tetragonal Au$_{2}$ZnGeTe$_{4}$ (I$\bar{4}$) / r2SCAN / computed band gap 0.00 eV
monoclinic Sr$_{2}$Li$_{2}$BiSbTe$_{6}$ (Pm), SL with (m, n) = (1, 1) / PBEsol / computed band gap 0.98 eV
Ti2SeS (P-6m2), 1 + 1 superlattice / r²SCAN+rVV10 / computed band gap 0.00 eV
orthorhombic Ge$_{2}$AsP (Amm2), SL with (m, n) = (3, 3) / r2SCAN / computed band gap 0.00 eV